Simulation summary

According to r2SCAN, Cr4RhPd (F-43m) has a states at the Fermi level of 0.81 per eV per atom.
At the r2SCAN level, Y6GeP2Se3 (C2/m, monoclinic) shows a states at the Fermi level of 0.29 per eV per atom.
At the r2SCAN level, VFe2Pd8 (C2/m, monoclinic) shows a states at the Fermi level of 0.62 per eV per atom.
According to r2SCAN, L12 Pt3Cu has a states at the Fermi level of 0.79 per eV per atom.